DFT results

[DFT-r2SCAN] ThAu2Si2 [I4/mmm]: electrons per atom (filled shells, Si 3p) = 3.0, band centre from the Fermi level (filled shells, Si 3p) = -4.44 eV
[r2SCAN+rVV10] sodium thallium indium bromide (NaTlIn₂Br₄) [P2/m]: electrons per atom (filled shells, Tl 6s) = 1.9, band centre from the valence band top (filled shells, Tl 6s) = -4.70 eV, electrons per atom (filled shells, Tl 6p) = 0.9, electrons per atom (filled shells, In 5s) = 1.9, band centre from the valence band top (filled shells, In 5s) = -3.29 eV, electrons per atom (filled shells, In 5p) = 0.8
[r2SCAN+rVV10] rubidium lithium manganese selenide (RbLiMnSe₂) [I-4m2]: electrons per atom (filled shells, Rb 4p) = 6.0, band centre from the valence band top (filled shells, Rb 4p) = -10.96 eV, electrons per atom (filled shells, Mn 3d) = 5.4, band centre from the valence band top (filled shells, Mn 3d) = -2.53 eV, electrons per atom (filled shells, Se 4p) = 5.2, band centre from the valence band top (filled shells, Se 4p) = -2.16 eV
[DFT-r2SCAN] NbNiB2 [Pnma]: electrons per atom (filled shells, Nb 4d) = 4.1, band centre from the Fermi level (filled shells, Nb 4d) = -3.31 eV, electrons per atom (filled shells, Ni 3d) = 8.7, band centre from the Fermi level (filled shells, Ni 3d) = -2.76 eV, electrons per atom (filled shells, B 2p) = 2.6, band centre from the Fermi level (filled shells, B 2p) = -4.89 eV
[DFT-r2SCAN] SrCa2Ag2Sn2 [R-3m]: electrons per atom (filled shells, Ag 4d) = 9.9, band centre from the Fermi level (filled shells, Ag 4d) = -4.98 eV, electrons per atom (filled shells, Sn 5s) = 1.6, band centre from the Fermi level (filled shells, Sn 5s) = -7.42 eV, electrons per atom (filled shells, Sn 5p) = 4.2, band centre from the Fermi level (filled shells, Sn 5p) = -1.81 eV
[DFT-r2SCAN] copper cobalt selenide (CuCo₂Se₄) [C2/m]: electrons per atom (filled shells, Cu 3d) = 9.6, band centre from the Fermi level (filled shells, Cu 3d) = -2.80 eV, electrons per atom (filled shells, Co 3d) = 7.8, band centre from the Fermi level (filled shells, Co 3d) = -1.75 eV, electrons per atom (filled shells, Se 4p) = 4.5, band centre from the Fermi level (filled shells, Se 4p) = -3.85 eV
[r2SCAN+U] cobalt arsenate (Co₃(AsO₄)₂) [I-4]: electrons per atom (filled shells, O 2p) = 5.1, band centre from the valence band top (filled shells, O 2p) = -3.63 eV
[r2SCAN+rVV10] Cs3PrAc2Se6 [C2/m]: electrons per atom (filled shells, Cs 5p) = 6.0, band centre from the valence band top (filled shells, Cs 5p) = -7.76 eV, electrons per atom (filled shells, Pr 5d) = 1.7, electrons per atom (filled shells, Ac 6d) = 1.8, electrons per atom (filled shells, Ac 5f) = 0.5, band centre from the valence band top (filled shells, Ac 5f) = -1.91 eV